Computed values

- [CH3][N]1[SiH]2[N]([CH3])[C]12[CH3] adsorbed on Ni/Si-terminated NiSi(010) (axes b < a < c): optB88-vdW//rev-vdW-DF2 (remark: the same calculation in rev-vdW-DF2 missed its lab check on binding energies; a pose with a barely broken bond is lower; some starts fell apart, so it may be short-lived) Gibbs free energy change on adsorption (harmonic) at 200 °C and 10 Pa -1.51 eV, Gibbs free energy change on adsorption (harmonic) at 300 °C and 10 Pa -1.15 eV, Gibbs free energy change on adsorption (harmonic) at 400 °C and 10 Pa -0.81 eV
- AlBrI2 adsorbed on Al-terminated D023-ZrAl3(110): RPBE//rev-vdW-DF2 (remark: the same calculation in rev-vdW-DF2 missed its lab check on binding energies; some starts fell apart, so it may be short-lived) Gibbs free energy change on adsorption (harmonic) at 200 °C and 10 Pa -0.19 eV, Gibbs free energy change on adsorption (harmonic) at 300 °C and 10 Pa 0.08 eV, Gibbs free energy change on adsorption (harmonic) at 400 °C and 10 Pa 0.35 eV